First-principles data

compound & symmetry & system & functional & remark & result \\
\hline
Y3PtPd2In3 & P-62m & (10-10) surface, 6.6 Å film & GAM & doubtful & DOS within ~0.2 eV of EF 0.857 states/eV per atom \\
CaHgSn & P63mc, hexagonal & - & BEEF-vdW & - & DOS within ~0.2 eV of EF 0.158 states/eV per atom \\
NOTi4 & I41md, tetragonal & (100)-oriented surface, 10.4 Å thick film & HSE06 & - & DOS within ~0.2 eV of EF 0.507 states/eV per atom \\
GaSn2Bi & I-42d & (110) surface, 4.5 Å film & GGA-PBEsol & - & DOS within ~0.2 eV of EF 0.389 states/eV per atom \\
Zr6B2CS3 & C2/m & (100) surface, 22.5 Å film & WC & - & DOS within ~0.2 eV of EF 0.342 states/eV per atom \\
Pd3In2As & Cmc21 & (100) surface, 11.6 Å film & optPBE-vdW & - & DOS within ~0.2 eV of EF 0.544 states/eV per atom \\
IrPt8 & I4/mmm & (001) surface, 7.8 Å film & HSE06 & - & DOS within ~0.2 eV of EF 0.972 states/eV per atom \\
Nb5IrRh4 & P4/mmm & (101) surface, 5.6 Å film & r²SCAN & - & DOS within ~0.2 eV of EF 0.956 states/eV per atom \\
Sb3SnTe6 & Cm, monoclinic & isolated sheet, layer count 1 & r²SCAN+SOC & - & DOS within ~0.2 eV of EF 0.370 states/eV per atom \\
Ni4Zn & I4/m & (110) surface, 3.9 Å film & HSE06 & doubtful: the cells may be in different spin or electronic states, so their differences needn't come from the stated change & DOS within ~0.2 eV of EF 0.212 states/eV per atom; spin polarization ratio near the Fermi energy -11.25 %; highest spin magnetic moment among all atomic sites 1.016 μ_B \\
AlAu4 & Cmmm, orthorhombic & - & r²SCAN+SOC & - & DOS within ~0.2 eV of EF 0.281 states/eV per atom \\
Y3ScAg2 & P4/mmm & (101) surface, 6.8 Å film & mBEEF & - & DOS within ~0.2 eV of EF 1.212 states/eV per atom \\
Ca3GaZn2 & P-3m1, trigonal & (10-10)-oriented surface, 13.3 Å thick film & r²SCAN & - & DOS within ~0.2 eV of EF 0.694 states/eV per atom \\
Pb2Pt & I4/mcm, tetragonal & (100)-oriented surface, 7.0 Å thick film & SOGGA & doubtful & DOS within ~0.2 eV of EF 0.399 states/eV per atom \\
CuMg3Y2 & P63/mmc, hexagonal & (10-10)-oriented surface, 15.2 Å thick film & r²SCAN & - & DOS within ~0.2 eV of EF 0.838 states/eV per atom \\
CrCo2 & Cmcm & - & optB86b-vdW+SOC & - & DOS within ~0.2 eV of EF 1.138 states/eV per atom \\